Computed values

Task: estimate the HSE06 ΔSCF on r2SCAN geometries result for a Zn atom (neighbours O at 1.97, 1.99, 2.01 and 2.13 Å; nearest metal Zn at 2.85 Å; 2.23 Å from the defect) at interstitial H (charge +1; as a hydroxyl; nearest metals Zn at 2.2 Å, In at 2.6 Å, In at 2.7 Å, In at 2.7 Å and In at 2.9 Å) in amorphous indium zinc oxide with an atomic In:Zn ratio of 1:1 (remark: not checked against measurements; a learned potential made the glass; without the cell's charged background, about 0.2 eV higher per unit of positive charge).
Answer: XPS chemical shift ΔEb of the Zn 2p level relative to its mean in the defect-free film 0.31 eV

Task: estimate the r2SCAN ΔSCF result for a Zn atom (neighbours O at 1.84, 1.89 and 1.98 Å; nearest metal In at 3.09 Å; 2.76 Å from the defect) at an O vacancy (charge +2; the missing O was bonded to 2 In and 1 Zn; nearest metals In at 2.3 Å, Zn at 2.6 Å, Zn at 2.8 Å, In at 2.9 Å and Zn at 3.2 Å) in amorphous In-Ga-Zn-O (In:Ga:Zn = 2:1:2) (remark: not checked against measurements; a learned potential made the glass; without the cell's charged background, about 0.2 eV higher per unit of positive charge).
Answer: XPS chemical shift ΔEb of the Zn 2p level relative to its mean in the defect-free film 0.93 eV

Task: estimate the LAK ΔSCF on r2SCAN geometries result for a metal with a share of the trapped electrons at an O vacancy holding one H (charge -1; with two electrons trapped on metals) in amorphous In-Ga-Zn-O (In:Ga:Zn = 2:1:3) (remark: not checked against measurements; a learned potential made the glass; without the cell's charged background, about 0.2 eV higher per unit of positive charge; most sites may ionize in a larger cell; some sites aren't minima in HSE06; some sites include a lasting rearrangement of the glass; most sites are probably less stable than at charge +1).
Answer: Zn 2p binding energy minus its mean value in the defect-free film (averaged over 10 Zn sites) -0.08 eV, Zn 2p BE shift vs. the defect-free film's Zn mean (lowest of 10 Zn sites) -0.52 eV and Zn 2p binding energy minus its mean over Zn atoms in the defect-free film, highest of 10 sites where the atom in question is Zn 0.51 eV

Task: estimate the r2SCAN ΔSCF result for a Zn atom (neighbours O at 1.90, 1.95 and 2.09 Å; H at 1.64 Å; nearest metal Zn at 2.92 Å; 1.64 Å from the defect) at an O vacancy holding one H (charge +1; as H on metal; the missing O was bonded to 5 Zn; nearest metals Zn at 1.9 Å, Zn at 2.3 Å, Zn at 2.3 Å, Zn at 2.4 Å and Zn at 2.7 Å) in amorphous Ga-Zn oxide (Ga:Zn = 1:5) (remark: not checked against measurements; a learned potential made the glass; without the cell's charged background, about 0.2 eV higher per unit of positive charge).
Answer: XPS chemical shift ΔEb of the Zn 2p level relative to its mean in the defect-free film 0.18 eV

Task: estimate the HSE06 ΔSCF result for a Zn atom (bonded to 4 O at 1.88 to 2.22 Å; 2.3 Å from the defect's centre; 1.5 Å into the amorphous InGa3Zn2O8 from the interface) at interstitial H (charge +1; 0.9 Å into the amorphous InGa3Zn2O8 from the interface) in a stack of all-amorphous Al2O3-on-InGa3Zn2O8 stack (remark: atoms' shifts narrowly missed their lab check; one small model of the interface).
Answer: Zn 2p CLS vs. the same atom with the defect absent 0.71 eV

Q: What does LAK ΔSCF on r2SCAN geometries give for a Zn atom (neighbours O at 1.87, 1.88 and 1.93 Å; nearest metal Zn at 2.88 Å; 2.32 Å from the defect) at an O vacancy (charge +2; the missing O was bonded to 4 Zn; nearest metals Zn at 2.0 Å, Zn at 2.1 Å, Zn at 2.3 Å, Zn at 2.5 Å and Zn at 3.5 Å) in amorphous indium zinc oxide with an atomic In:Zn ratio of 1:2 (remark: not checked against measurements; a learned potential made the glass; includes a lasting rearrangement of the glass; without the cell's charged background, about 0.2 eV higher per unit of positive charge)?
A: The XPS chemical shift ΔEb of the Zn 2p level relative to its mean in the defect-free film is 0.87 eV.

Q: What does LAK ΔSCF on r2SCAN geometries give for a Zn atom (with a share of the trapped electrons; neighbours O at 1.85 and 2.33 Å; nearest metal Ga at 2.40 Å; 2.17 Å from the defect) at an O vacancy holding one H (charge -1; as H on metal; the missing O was bonded to 2 Ga and 1 Zn; nearest metals Ga at 1.7 Å, Ga at 2.0 Å, Zn at 2.2 Å, Ga at 3.6 Å and Ga at 3.6 Å) in amorphous Ga-Zn oxide (Ga:Zn = 1:1) (remark: not checked against measurements; a learned potential made the glass; metals trap two of the electrons; without the cell's charged background, about 0.2 eV higher per unit of positive charge)?
A: The XPS chemical shift ΔEb of the Zn 2p level relative to its mean in the defect-free film is 0.33 eV.

Task: estimate the HSE06 ΔSCF on r2SCAN geometries result for the Si_{In}-Zn_{Ga} complex in CuAu-I ordered As2GaIn (P-4m2) (In and Ga in alternate (001) planes (the real alloy is mostly random), charge 0, atom: Zn with 4 As at 2.46 to 2.54 Å, part of the defect) (remark: such values missed their lab check, which had only other elements; one k-point can split like atoms by about 0.3 eV).
Answer: Zn 2p binding energy minus that of zinc substituting for gallium in charge state -1 0.28 eV

Task: estimate the LAK ΔSCF on r2SCAN geometries result for a Zn atom (neighbours O at 1.86, 1.87 and 1.92 Å; nearest metal Zn at 2.75 Å; 2.21 Å from the defect) at an O vacancy (charge +2; the missing O was bonded to 4 Zn; nearest metals Zn at 2.2 Å, Zn at 2.2 Å, Zn at 2.3 Å, Zn at 2.6 Å and In at 2.9 Å) in amorphous In-Zn oxide (In:Zn = 1:5) (remark: not checked against measurements; a learned potential made the glass; without the cell's charged background, about 0.2 eV higher per unit of positive charge).
Answer: XPS chemical shift ΔEb of the Zn 2p level relative to its mean in the defect-free film 0.66 eV

Q: What does PBEsol ΔSCF on HSE06 geometries give for a Zn atom (bonded to 4 O at 1.88 to 2.02 Å; 1.5 Å from the defect's centre; 2.3 Å into the amorphous In3GaZn2O8 from the interface) at an In vacancy with added H (charge -2; 2.3 Å into the amorphous In3GaZn2O8 from the interface) in a stack of all-amorphous Al2O3-on-In3GaZn2O8 stack (remark: atoms' shifts narrowly missed their lab check; one small model of the interface; includes a wider rearrangement of the stack; atoms move off their sites)?
A: The Zn 2p XPS peak shift toward higher binding energy from the average position inside the amorphous In3GaZn2O8 before the defect is introduced is -0.42 eV, the initial-state contribution to the Zn 2p core-level shift relative to the mean line position inside defect-free amorphous In3GaZn2O8 is -0.49 eV and the ΔBE(Zn 2p), final-state component, w.r.t. avg. BE inside defect-free a-In3GaZn2O8 is 0.07 eV.

Q: What does LAK ΔSCF on r2SCAN geometries give for a Zn atom (neighbours O at 1.99, 2.01 and 2.04 Å; H at 1.63 Å; nearest metal Zn at 3.16 Å; 1.63 Å from the defect) at interstitial H (charge -1; as H on metal; nearest metals Zn at 1.6 Å, In at 2.3 Å, In at 2.6 Å, Zn at 3.7 Å and Ga at 3.7 Å) in amorphous In-Ga-Zn-O (In:Ga:Zn = 3:1:1) (remark: not checked against measurements; a learned potential made the glass; usually not the lowest form at this charge; includes a lasting rearrangement of the glass; without the cell's charged background, about 0.2 eV higher per unit of positive charge)?
A: The XPS chemical shift ΔEb of the Zn 2p level relative to its mean in the defect-free film is 0.00 eV.